Computed values

| Compound | Symmetry | Case | Method | Result |
|---|---|---|---|---|
| Hf2Zr2GeO10 | R-3m, rhombohedral | - | MACE-MPA-0 (machine-learned potential) | frequency of the lowest Γ-point optical mode (negative values denote imaginary frequencies) -121.7 cm⁻¹ |
| NaO4I | I41/a, tetragonal | - | PW91 | frequency of the lowest Γ-point optical mode (negative values denote imaginary frequencies) 79.70 cm⁻¹ |
| monoclinic indium monoselenide | - | - | PBE+D3(BJ) | frequency of the lowest Γ-point optical mode (negative values denote imaginary frequencies) 50.49 cm⁻¹ |
| cubic sodium tetraselenophosphate | I-43m, cubic | - | DFT (LDA) | frequency of the lowest Γ-point optical mode (negative values denote imaginary frequencies) 61.50 cm⁻¹ |
| BiTe | Fm-3m | +0.5% biaxial strain in the (110) plane | PET-OMAD-S (machine-learned potential) | frequency of the lowest Γ-point optical mode (negative values denote imaginary frequencies) 104.5 cm⁻¹ |
| sulvanite-type copper tantalum selenide | P-43m, cubic | +2.4% axial strain along [111] at fixed cross-section | DFT (r2SCAN) | frequency of the lowest Γ-point optical mode (negative values denote imaginary frequencies) 74.97 cm⁻¹; average high-frequency dielectric constant 6.416; n_avg (long-wavelength limit, mean over directions) 2.533; birefringence (ne − no) 0.020 |
| magnesium orthogermanate | P-3m1, trigonal | - | DFT (PBEsol) | frequency of the lowest Γ-point optical mode (negative values denote imaginary frequencies) 121.3 cm⁻¹ |
| HfWV2S8 | P2/m, monoclinic | - | MACE-MPA-0 (machine-learned potential) | frequency of the lowest Γ-point optical mode (negative values denote imaginary frequencies) 54.10 cm⁻¹ |